Calculated properties

We ran r²SCAN on the (100) face of Mn2SnN3 [Cmc21, no. 36] and found that its surface energy is 0.96 J/m2.
When MgZn2Al6O12 [P-3m1] is calculated with r²SCAN, the volume is 9.4 Å³/atom.
We ran r²SCAN+U ΔSCF, scaled to measurement on lanthanum borate [C2/c, no. 15] and found that its estimated energy of Ce³⁺'s lowest 4f-5d absorption is 3.50 eV.
When the (210) face of MgGa2SiP4 [Pmn21, no. 31] is calculated with the study of adsorption in HSE06 (starting from r²SCAN's structures), the adsorption energy of H by HSE06 is 0.01 eV.
We ran r²SCAN+rVV10 on the (11-23) surface of AcMg3Sb3 [R-3] and found that its ionization energy is 4.28 eV.
When the (001) face of MnPd3Zn2 [P2/m, no. 10] is calculated with r²SCAN (remark: on (001), next to Pd and Zn), the energy of H2S's fragments side by side in r2SCAN is -0.50 eV.
When P on S's site in Tl4HfS4 [P-1] is calculated with the study of a defect (r²SCAN+rVV10, against HSE06's band edges), the defect's formation energy in mid-gap, under the growth that favours it is 0.85 eV.
We ran RPBE on the (100) face of Nb14S5 [Pnma, no. 62] and found that its adsorption energy of H by RPBE is -0.91 eV.
We ran r²SCAN on Y2WC2 [C2/c, no. 15] and found that its volume is 16.6 Å³/atom.
When VRe5N3 [P63mc, no. 186] is calculated with r²SCAN, the net magnetic moment is 0.00 μB/atom.
We ran r²SCAN+U on aluminum vanadate [P3121, no. 152] and found that its volume is 15.5 Å³/atom.
We ran band alignment in G0W0 (on r²SCAN's bands) on the (001) face of calcium metaborate [Pbcn, no. 60] and found that its ionisation energy by G0W0 at the most stable face is 8.42 eV and its electron affinity by G0W0 at the most stable face is -0.14 eV.
When K8Tl3Zn2F15 [I4mm] is calculated with r²SCAN, the net magnetic moment is 0.00 μB/atom.
When Cu3AsS4 [R3m] is calculated with r²SCAN (remark: the magnetic order is undecided), the net magnetic moment is 0.10 μB/atom.
We ran r²SCAN on Ta4BeB7 [P63/mmc, no. 194] and found that its shear modulus is 237 GPa and its Young's modulus is 563 GPa.
We ran r²SCAN+rVV10 on LiBa2Th2ONF8 [I-4m2, no. 119] and found that its shear modulus is 58 GPa and its Young's modulus is 147 GPa.